Computed values

* bare In₀.₅Ga₀.₅As(110) following chlorine adsorption, 16.5 × 10¹⁴ cm⁻² Cl added, lateral cell area of 1.46 nm²: r2SCAN+rVV10 (remark: a rebuilt layer, which a real surface needn't reach; from a provisional projection; the alloy is an ordered stand-in) mean ICOHP of the intact In–As back bonds before modification, for surface In bonded to 2 Cl of the added atoms -4.36 eV, mean ICOHP of remaining indium–arsenic back bonds after the modification at surface In attached to 2 added Cl -4.04 eV